Within HSE06, CdPd in Pnma is found to have a theoretical electronic band gap of 0.00 eV.
AlHf2Rh6Sc3 in Immm (-3.6% biaxial strain in the (010) plane, other dimensions held) was studied in v2-sregTM, where its theoretical electronic band gap equals 0.00 eV.
Within GW (G₀W₀@LDA), rock-salt NaCl in Fm-3m (+2.4% biaxial strain in the (110) plane) is found to have a theoretical electronic band gap of 7.89 eV. Experimentally, unstrained NaCl (rocksalt, Fm-3m) has a band gap of 8.4 eV (80 K, direct, Γ15(3/2)-Γ1 interband threshold, optical absorption).
Cd4MgSe5 in I-4 was studied in GW (G₀W₀@PBEsol), where its theoretical electronic band gap equals 1.63 eV.
AlN in Fm-3m was studied in LC-ωPBE, where its theoretical electronic band gap equals 11.68 eV. As measured, AlN (wurtzite, P63mc) has a band gap of 6.2 eV (298 K).
NaCl-type mercuric oxide was studied in PBEsol, where its theoretical electronic band gap equals 0.00 eV. As measured, HgO (montroydite, Pnma) has a band gap of 1.9 eV.
Nb7Au in P4/mmm was studied in PBEsol, where its theoretical electronic band gap equals 0.00 eV.
Within N12, GeO6TiZn2 in R3 is found to have a theoretical electronic band gap of 2.66 eV.
Within LDA, Al3RhS6 in R-3 (+0.8% uniaxial strain along [0001]) is found to have a theoretical electronic band gap of 0.90 eV.
Al4As4GaSb in I-4m2 was studied in HSE06, where its theoretical electronic band gap equals 1.66 eV.
CaTi2O4-type magnesium aluminate was studied in AM05, where its theoretical electronic band gap equals 5.12 eV.
Within DSH, HIrS2 in P3m1 is found to have a theoretical electronic band gap of 2.85 eV.